[r2SCAN+rVV10] Cu2Sb2S5 [C2/m]: layer exfoliation energy = 20.4 meV Å⁻², per-atom exfoliation energy = 53 meV/atom, monolayer DOS at EF = 0.54 per eV per atom, work function W of the 2D sheet = 5.98 eV, monolayer thickness excluding van der Waals radii = 5.67 Å
[HSE06] PbTi2O6 [C2/m], (001) surface, O termination above Ti, from the bulk band edges: ionization energy = 8.1 eV
[HSE06] half-Heusler TiNiSn, (100) surface, TiSn termination above Ni, from the bulk band edges: ionization energy = 4.7 eV
[HSE06] wurtzite ZnO [P63mc], N on O's site: zero-phonon line for hole capture in charge state -1 = 1.38 eV, structural relaxation energy after a defect of charge -1 captures a hole = 0.62 eV, average phonon energy ⟨ħω⟩ for hole trapping at a defect of charge -1 = 53 meV, lower limit on the Huang–Rhys factor for hole capture by a center of charge -1 = 11.8, classical barrier ΔEb for non-radiative hole capture in the -1 charge state = 0.23 eV, emission peak energy for radiative hole capture in charge state -1 = 0.76 eV
[HSE06] KSrPO4 [Pnma], (101) surface, ending in 2 O over K, from the bulk band edges: E_vac − E_CBM = -0.5 eV
[r2SCAN+rVV10 with HSE06 band edges] δ-GaSe [P6_3mc], Se-site P (PSe), 2b site at fractional coordinates 1/3, 2/3, 0.61, optimal growth conditions for forming this defect: charge-state 0 formation energy (EF at the VB maximum) = 1.46 eV, charge-state -1 formation energy (EF at the VB maximum) = 1.55 eV
[PBE0] beta-Si3N4, C-vacancy pair (CSi–VSi) (remark: the host may rearrange around C_Si–v_Si(-2); C_Si–v_Si can rearrange into a lower defect; v_Si can rearrange into a lower defect): binding energy Eb (> 0 is attractive) for (C_Si-V_Si)′′ from C_Si^× + V_Si′′ = 1.41 eV
[r2SCAN] Hf5Si4 [P4_12_12], neutral missing Si atom (VSi), 8b site (0.15, 0.8, 0.93), under Si-rich conditions: formation energy = 3.3 eV
[r2SCAN] AgCu2PS4 [Pmn2_1]: P–S nearest-neighbor distance = 2.08 Å, Cu–S nearest-neighbor distance = 2.28 Å, Ag–S nearest-neighbor distance = 2.51 Å
[r2SCAN with HSE06 band edges] orthorhombic-I ZrO2, missing Zr atom (VZr) (remark: further charges may be stable): ε(4-/1-) − Ev = 1.89 eV, Ec − ε(4-/1-) = 3.49 eV
[r2SCAN with HSE06 band edges] BaW2TeO9 [P2_1], missing O atom (VO), 2a site at (0.21, 0.68, 0.06) (remark: further charges may be stable): ε(0/2+) − Ev = 3.28 eV, Ec − ε(0/2+) = 1.33 eV
[r2SCAN] ScO [Pmmn]: Sc–O nearest-neighbor distance = 2.06 Å
[r2SCAN] Nd3CuSnS7 [P63], (11-20) surface, ending in Nd over half a plane of Nd and 2 S, from the bulk band edges (remark: 4f levels left out): ionization energy = 4.1 eV
[r2SCAN+rVV10 with HSE06 band edges] ordered Mg0.125Cd0.875Te [F-43m], Te interstitial (Te_i), in the growth limit that most favours this defect: ΔHf (EF = E_VBM + Eg/2) = 1.89 eV
[HSE06] HgCd2O3 [R-3m], (01-12) surface, Cd termination above O, from the bulk band edges: ionization energy = 5.4 eV
[r2SCAN] Hf2Ti2C3 [C2/m], (100) surface, a half layer of C termination above Hf: surface energy σ = 3.0 J/m^2
[r2SCAN+rVV10 with HSE06 band edges] luzonite-type In0.25Ga0.75As, As antisite on the Ga site (AsGa), in the growth limit that most favours this defect: ΔHf (EF = E_VBM + Eg/2) = 1.42 eV
[r2SCAN with HSE06 band edges] TiO2(B) [C2/m], Ti vacancy, site 4i at 0.19 0 0.78: 0–0 transition energy for electron capture starting from charge state -1 = 2.28 eV, lattice relaxation energy for electron capture by the -1 charge state = 1.55 eV, average phonon energy for electron capture in charge state -1 = 67 meV, classical CC-diagram barrier to nonradiative electron trapping by a defect of charge -1 = 0.09 eV
[r2SCAN] Ca5Si2O8(CO3) [P2_1/c], (10-1) surface, 2 Ca termination above CaO2: E_CBM − ESS (lowest unoccupied surface state) = 1.64 eV, mean in-plane tensile surface stress = -0.4 N/m
[r2SCAN with HSE06 band edges] Ag2CdSiS4 [Pmn2_1], missing Si atom (VSi), in the growth limit that most favours this defect (remark: further charges may be stable): charge-state +2 formation energy (EF at the VB maximum) = 0.92 eV, charge-state +1 formation energy (EF at the VB maximum) = 1.53 eV, charge-state 0 formation energy (EF at the VB maximum) = 2.43 eV, charge-state -1 formation energy (EF at the VB maximum) = 3.25 eV, charge-state -2 formation energy (EF at the VB maximum) = 4.50 eV, charge-state -3 formation energy (EF at the VB maximum) = 6.18 eV
[HSE06] monoclinic HfO2, C-Cu pair (C_O–Cu_i) (remark: the host may rearrange around C_O–Cu_i(+4); a level of C_O–Cu_i may be missing): metastable ε(3+/4+) − Ev = 2.62 eV, metastable Ec − ε(3+/4+) = 3.07 eV
[HSE06] AgVTeO5 [P2_1/c], (001) surface, a half layer of O termination above Te, Ag, O, O, O, V, a half layer of O and 2 O, from the bulk band edges: E_vac − E_CBM = 2.8 eV
[HSE06] α-Al2O3, Al-site Ca (CaAl): total spin moment for q = +1 = 2 μ_B, total spin moment for q = 0 = 1 μ_B, total spin moment for q = -1 = 0 μ_B
[r2SCAN] Al11O15N [P1], electron self-trapping (remark: no self-trapped carrier was found): self-trapping energy = 0.00 eV